| compound | space group | method | result |
|---|---|---|---|
| orthorhombic MoSe2Cl12 | Fdd2 | r2SCAN+U+rVV10 | minimum selenium–chlorine bond distance d_min 2.17 Å; minimum molybdenum–chlorine bond distance d_min 2.37 Å |
| Li2TlSbCl6 | R-3 | r2SCAN+rVV10 | minimum lithium–chlorine bond distance d_min 2.53 Å; minimum antimony–chlorine bond distance d_min 2.66 Å; minimum thallium–chlorine bond distance d_min 3.18 Å |
| RbPdPSe4 | I4/mcm | r2SCAN+rVV10 | minimum phosphorus–selenium bond distance d_min 2.22 Å; minimum palladium–selenium bond distance d_min 2.45 Å; minimum rubidium–selenium bond distance d_min 3.51 Å |
| hexagonal Na2Se2 (sodium diselenide) | P-62m | r2SCAN+rVV10 | smallest selenium–selenium separation d_min 2.42 Å; minimum sodium–selenium bond distance d_min 2.96 Å |
| tetragonal GaVTi2 | P4/mmm | r²SCAN | minimum titanium–vanadium bond distance d_min 2.72 Å; minimum titanium–gallium bond distance d_min 2.74 Å |
| MoNi12Cu3 | P4/mmm | r²SCAN | minimum nickel–copper bond distance d_min 2.46 Å; smallest nickel–nickel separation d_min 2.47 Å; minimum molybdenum–nickel bond distance d_min 2.50 Å |
| monoclinic CoFeZr4As2 | Pm | r²SCAN | minimum cobalt–arsenic bond distance d_min 2.44 Å; minimum iron–arsenic bond distance d_min 2.46 Å; minimum zirconium–cobalt bond distance d_min 2.64 Å; minimum zirconium–iron bond distance d_min 2.67 Å |
| monoclinic Al5Ag3 | C2/m | r²SCAN | minimum silver–aluminum bond distance d_min 2.76 Å; smallest aluminum–aluminum separation d_min 2.78 Å |
| monoclinic GaRhY2 | P21/m | r²SCAN | minimum rhodium–gallium bond distance d_min 2.68 Å; minimum yttrium–rhodium bond distance d_min 2.90 Å |
| Fe2NiGa | I4/mmm | r²SCAN | smallest iron–iron separation d_min 2.49 Å; minimum nickel–gallium bond distance d_min 2.49 Å |
| monoclinic C8H16N2O4 | P21 | r2SCAN+rVV10 | minimum hydrogen–oxygen bond distance d_min 1.00 Å; minimum hydrogen–nitrogen bond distance d_min 1.02 Å; minimum carbon–hydrogen bond distance d_min 1.09 Å; minimum carbon–oxygen bond distance d_min 1.23 Å |
| monoclinic ZnBiNaTe3 | P21/m | r2SCAN+rVV10 | minimum zinc–tellurium bond distance d_min 2.64 Å; minimum bismuth–tellurium bond distance d_min 3.00 Å; minimum sodium–tellurium bond distance d_min 3.23 Å |
| monoclinic ordered Zr0.5Ti0.5Br2 | Cm | r2SCAN+U+rVV10 | minimum titanium–bromine bond distance d_min 2.68 Å; minimum zirconium–bromine bond distance d_min 2.69 Å |
| orthorhombic MnVTi | Amm2 | r²SCAN | minimum vanadium–manganese bond distance d_min 2.39 Å; smallest vanadium–vanadium separation d_min 2.44 Å; minimum titanium–manganese bond distance d_min 2.75 Å; smallest titanium–titanium separation d_min 2.79 Å |
| monoclinic Mn5Li6SbO12 | C2 | r2SCAN+U | minimum lithium–oxygen bond distance d_min 1.83 Å; minimum manganese–oxygen bond distance d_min 1.95 Å; minimum antimony–oxygen bond distance d_min 1.95 Å |
| trigonal UBaTlBr6 | P-31c | r2SCAN+U | minimum uranium–bromine bond distance d_min 2.93 Å; minimum barium–bromine bond distance d_min 3.23 Å; minimum thallium–bromine bond distance d_min 3.36 Å |
| Ti4Co2Pt3 | P-3m1 | r²SCAN | minimum titanium–platinum bond distance d_min 2.48 Å; minimum titanium–cobalt bond distance d_min 2.65 Å |
| rhombohedral Na6OCl4 | R-3c | r²SCAN | minimum sodium–oxygen bond distance d_min 2.23 Å; minimum sodium–chlorine bond distance d_min 2.72 Å |
| monoclinic Pt6Ni3V | P21/m | r²SCAN | minimum nickel–platinum bond distance d_min 2.59 Å; minimum vanadium–platinum bond distance d_min 2.65 Å |
| rhombohedral V3NaCs2F12 | R-3 | r2SCAN+U | minimum vanadium–fluorine bond distance d_min 1.88 Å; minimum sodium–fluorine bond distance d_min 2.29 Å; minimum cesium–fluorine bond distance d_min 3.08 Å |
| Nb5O9 | P-1 | r²SCAN | minimum niobium–oxygen bond distance d_min 1.89 Å |
| orthorhombic CuLaSrGe3 | Fmmm | r²SCAN | minimum copper–germanium bond distance d_min 2.35 Å; minimum lanthanum–germanium bond distance d_min 3.29 Å; minimum strontium–germanium bond distance d_min 3.30 Å |
| hexagonal Pb3NiZr5 | P63/mcm | r²SCAN | minimum zirconium–nickel bond distance d_min 2.61 Å; smallest zirconium–zirconium separation d_min 2.96 Å; minimum zirconium–lead bond distance d_min 3.01 Å |
| ZnPd(NH3)4(C2O4)2·4H2O | I222 | r2SCAN+rVV10 | minimum hydrogen–oxygen bond distance d_min 0.98 Å; minimum nitrogen–hydrogen bond distance d_min 1.02 Å; minimum carbon–oxygen bond distance d_min 1.24 Å; minimum zinc–oxygen bond distance d_min 2.03 Å; minimum nitrogen–palladium bond distance d_min 2.05 Å |
| monoclinic FeMnSe4 | C2/m | r2SCAN+rVV10 | minimum iron–selenium bond distance d_min 2.43 Å; minimum manganese–selenium bond distance d_min 2.47 Å |
| triclinic Bi9YBa10O30 | P-1 | r²SCAN | minimum bismuth–oxygen bond distance d_min 2.12 Å; minimum yttrium–oxygen bond distance d_min 2.25 Å; minimum barium–oxygen bond distance d_min 2.70 Å |
| tetragonal Al2Pt2Y | P4/nmm | r²SCAN | minimum platinum–aluminum bond distance d_min 2.45 Å; minimum yttrium–platinum bond distance d_min 3.15 Å |
| SrCaMnO4 | I4mm | r2SCAN+U | minimum manganese–oxygen bond distance d_min 1.87 Å; minimum calcium–oxygen bond distance d_min 2.39 Å; minimum strontium–oxygen bond distance d_min 2.39 Å |
| SrLaCu2Sb2 | P-3m1 | r2SCAN+rVV10 | minimum copper–antimony bond distance d_min 2.57 Å; minimum lanthanum–copper bond distance d_min 3.23 Å; minimum strontium–antimony bond distance d_min 3.40 Å |
| tetragonal ZrY2As3 | I4/mmm | r²SCAN | minimum zirconium–arsenic bond distance d_min 2.76 Å; minimum yttrium–arsenic bond distance d_min 2.84 Å |
| monoclinic Ru6Mn7 | C2 | r²SCAN | smallest manganese–manganese separation d_min 2.34 Å; smallest ruthenium–ruthenium separation d_min 2.40 Å; minimum manganese–ruthenium bond distance d_min 2.58 Å |
| orthorhombic SrGeO3 (strontium germanate) | P212121 | r²SCAN | minimum germanium–oxygen bond distance d_min 1.72 Å; minimum strontium–oxygen bond distance d_min 2.49 Å |